Crystal  Method  N-O distance in the transition state (breaking bond) [Å]  Magnitude of the transition state's imaginary frequency (rigid slab) [cm-1]  Net Bader charge on the adsorbate in the transition state [e]  Zero-point correction to the forward barrier [eV]
NO* → N* + O* on Al-terminated Ni2Al3(10-11)  rev-vdW-DF2  1.82  414  -2.78  -0.03